Within r2SCAN meta-GGA, a Zn atom (bonded to 4 O; to 5 O without the defect; 2.55 Å from the defect) at an O vacancy (charge +2; the missing O was bonded to 2 Ga and 2 Zn; nearest metals Zn at 2.4 Å, Ga at 2.4 Å, Zn at 2.5 Å, Ga at 3.0 Å and Zn at 3.1 Å) in amorphous phase of In-Ga-Zn-O with 1:3:6 cation stoichiometry (remark: not checked against measurements; a learned potential made the glass; without the cell's charged background, about 0.2 eV higher per unit of positive charge; with the core hole its sign may differ) is found to have an initial-state Zn 1s binding-energy shift (relative to its element's mean in the defect-free film) of -0.11 eV and an initial-state Zn 1s binding-energy shift (relative to the same atom without the defect) of 0.24 eV.

Within r²SCAN with semicore states, an O atom (bonded to 1 In and 2 Ga at 1.85 to 2.14 Å) in amorphous In-Ga-O with In:Ga = 1:1 (pristine, quenched model 4) (remark: such values missed their lab check; a learned potential made the glass) is found to have a quadrupole coupling C_Q of ¹⁷O of 6.23 MHz.

An O atom (bonded to 2 In and 1 Ga; 3.67 Å from the defect) at interstitial H (charge +1; as a hydroxyl; nearest metals Ga at 2.5 Å, In at 2.7 Å, Ga at 2.9 Å, Ga at 3.2 Å and In at 3.2 Å) in amorphous In-Ga-O with In:Ga = 3:1 was studied in LAK on r²SCAN geometries (remark: such values missed their lab check; a learned potential made the glass), where its quadrupole coupling C_Q of ¹⁷O equals 2.63 MHz.

The reaction HfCp2Cl2 → Hf(C5H5)2Cl* + Cl* (HfCp2Cl2 = dichlorobis(cyclopentadienyl)hafnium) on clean (111) surface of platinum (1.07 nm² of surface per supercell) was studied in rev-vdW-DF2//r²SCAN+rVV10 (remark: not checked against measurements; its electronic state is in doubt), where its reaction energy (from the separated reactants to the adsorbed products, with the surface annealed) equals -1.00 eV.

The phosphorus interstitial in low quartz (silicon(IV) oxide) (in the lowest-energy configuration along its migration path) was studied in HSE06 hybrid DFT (remark: a rival form or path lies close; not checked against measurements), where its relaxation volume (charge -1, Fermi level at the valence band top) equals 40.3 Å³ and its relaxation volume (charge -1, Fermi level at the conduction band bottom) equals 23.5 Å³.

a single Si-for-Mo substitution in the uppermost atomic plane of Mo(110) was studied in rev-vdW-DF2 (remark: this method missed its lab check on pure metals), where its substitution energy (Si taken from solid Si, Mo returned to solid Mo) equals -1.53 eV and its segregation energy (from the like site 4.4 Å deep, negative if this site is favored) equals -1.08 eV.

Sc-doped tetragonal (P42/nmc) ZrO2 with Sc on 6.25% of cation sites and compensating vacancies on 1.56% of O sites (Zr30Sc2O63 SQS supercell, one configuration, matched to the polar phase's (001) plane at -2% biaxial strain, own lowest-energy orientation) was studied in HSE06 on r²SCAN+rVV10 geometries (remark: the same calculation in r2SCAN+rVV10 missed its lab check), where its energy relative to the polar Pca21 film equals 5.5 meV per formula unit.

the dissociation of adsorbed SiCH3 into adsorbed CH3 and Si on Ni(111) was studied in rev-vdW-DF2, where its C-Si distance in the transition state (breaking bond) equals 2.34 Å, its magnitude of the transition state's imaginary frequency (rigid slab) equals 209 cm-1, its net Bader charge on the adsorbate in the transition state equals 0.38 e and its zero-point correction to the forward barrier equals -0.07 eV.

An N atom (bonded to 2 C, and to Si of the surface) of intact adsorbed pyridine on bare NiSi (010) substrate (Pnma axes, b < a, c) (surface coverage 0.89 nm⁻²) was studied in RPBE ΔSCF on r²SCAN+rVV10 geometries (remark: not checked against measurements; the thin slab distorts; the surface is metastable, as it has a lower form), where its core-level N 1s binding-energy shift (relative to N bonded to 2 C in gaseous pyridine, after adding the adsorbate-free surface's work function) equals -1.11 eV.

Within transition-state theory on rev-vdW-DF2//r²SCAN+rVV10, the reaction N-H* + TaCl5 → N-TaCl4* + HCl on amorphous Si3N4 with 4.3 NH2 and 4.3 NH per nm² (1.16 nm² cell, gas at 10 Pa) (remark: this method missed its lab check on sticking probabilities; its edge-sharing tetrahedra may be unusually reactive; one patch of a glass that a learned potential made; the slab has a lower form) is found to have a log10 of the reaction probability per collision (250 °C) of 0.0.

The reaction SiH4 → SiH3* + H* (opening one of the surface's Si-Si bonds) on H–Si(110) (every top-layer Si singly H-terminated) (1.25 nm² of surface per supercell) was studied in ωB97M-V//r²SCAN+rVV10 (remark: not checked against measurements), where its reaction energy (from the separated reactants to the adsorbed products) equals 0.80 eV.

Within r²SCAN+rVV10, a Si atom (bonded to 3 H and N, and to O of the surface) of intact adsorbed trisilylamine on bare MgO(100) (coverage 0.71 per nm²) (remark: at best metastable, as a reacted form is lower) is found to have a shortest bond length Si-H of 1.54 Å, a longest bond length Si-H of 1.56 Å, a bond length Si-N of 1.82 Å, a bond length Si-O (to the surface) of 1.70 Å and a height above the adsorbate-free surface's top heavy atom of 1.8 Å.

Within HSE06 hybrid DFT, a Ge dangling bond (backed by two Ge and one O) with added OH near the interface of SiO2 on Ge(001) (0.6 Å into the Ge from interface 1) (remark: one site in one model) is found to have a net spin moment (charge state 0) of 0.00 μB.

Within r²SCAN+rVV10, Mo2 adsorbed on single-layer 1T-SnS2 (most stable flat-lying geometry) (remark: the flat form isn't level) is found to have a shortest Mo-Mo distance within the cluster of 2.24 Å, a shortest distance to a surface S atom of 2.32 Å, a net Bader charge on the cluster of 1.57 e, a net Hirshfeld spin moment on the cluster of 1.3 μB and an adhesion energy against the free cluster frozen in this shape (positive if bound) of 4.21 eV.

the gas-phase reaction C6H5NH2 + cyclo[OSiH2OSiH2OSiH2OSiH2] → C6H5NHSiH2OSiH2OSiH2OSiH2OH (second reactant: a molecular model of a siloxane ring of four Si; surface modeled: silica) was studied in ωB97X-D3(BJ), where its reaction entropy at 298 K and 1 bar equals -171.4 J/(mol K) and its zero-point contribution to the reaction enthalpy equals 1.8 kJ/mol.

Within DFT-LDA, the tetragonal polymorph of ZrO2 (P42/nmc) with 12.5% of its cation sites taken by Sc and 12.5% by Nb (no applied stress, one SQS realization with cell contents Zr24Sc4Nb4O64) (remark: not checked against measurements) is found to have a mean optical permittivity of 5.69.

Within rev-vdW-DF2, CH3C(CH2)O* on Ru(10-15) (remark: this method missed its lab check) is found to have a formation energy (against CH4(g), H2O(g) and H2(g)) of 1.26 eV.

Within scalar-relativistic ωB97M-V, an isolated pair of neutral Ca and Sn atoms (lowest electronic state found, relative to the separate atoms) (remark: not checked against measurements) is found to have an interaction energy (2 Å apart) of 4.309 eV, an interaction energy (2.2 Å apart) of 1.994 eV, an interaction energy (2.4 Å apart) of 0.329 eV and an interaction energy (2.6 Å apart) of -0.541 eV.

Within r2SCAN meta-GGA, Cl on O's site next to interstitial H in monoclinic ZrO2 in P21/c (charge +2, on the O site with 3 Zr at 2.05 to 2.16 Å, atom: Zr with 6 O at 2.04 to 2.27 Å and 1 Cl at 2.68 Å, 2.7 Å from the defect) is found to have a Bader charge of Zr (ground state) of 2.63 e and a change in the Bader charge of Zr (from the perfect crystal) of -0.03 e.

Within PBEsol on rescaled r²SCAN geometries, a free-standing 1.7 nm thick (100) film of CuAl2 in I4/mcm (17 atomic layers, both faces Al-terminated and cut 1.09 Å above the next Al layer) (remark: this method missed its lab check on elements' work functions) is found to have a work function of 4.43 eV.

An O atom (bonded to C and Al; accepting 2 H bonds from O) of intact adsorbed AlMe2(OiPr) on hydroxylated α-Al2O3 (0001) facet with bridge-bonded OH at a surface concentration of 15.3/nm² (surface coverage 0.73 nm⁻²) was studied in PBEsol ΔSCF on r²SCAN+rVV10 geometries (remark: its lab check passed, but had no case like this), where its core-level O 1s binding energy (from the vacuum level of the adsorbate-free surface, calibrated to one measured line) equals 535.41 eV and its core-level O 1s binding-energy shift (relative to the substrate's own line) equals 1.07 eV.

the gas-phase reaction Y(guan)3 → Y(guan)2 + guan (guan: N,N'-diisopropyl-2-dimethylamidoguanidinato) was studied in a collision-limit estimate on PBE0-D3(BJ) (remark: not checked against measurements; the functionals disagree widely), where its log10 of an upper bound on the high-pressure rate constant in s⁻¹ (200 °C) equals -30.3, its log10 of an upper bound on the high-pressure rate constant in s⁻¹ (300 °C) equals -21.0 and its log10 of an upper bound on the high-pressure rate constant in s⁻¹ (400 °C) equals -14.4.

Within r²SCAN+rVV10, a phosphorus-for-aluminum substitution in ordered In0.75Al0.25As in P-43m (atomically ordered alloy) is found to have a distance from the P atom to its nearest neighbour, As (charge 0) of 2.37 Å and a displacement of the P atom from the lattice site (charge 0) of 1.39 Å.

Within r²SCAN+rVV10, a free-standing (011) slab of polar orthorhombic (Pca21) HfO2 with 8 cation layers (top and bottom surfaces each with 3 adsorbed NH3 per 37 Å² cell, polar direction c) (remark: not checked against measurements) is found to have a spacing between cation layers 7 and 8 (counted from the polarization's positive face) of 1.683 Å.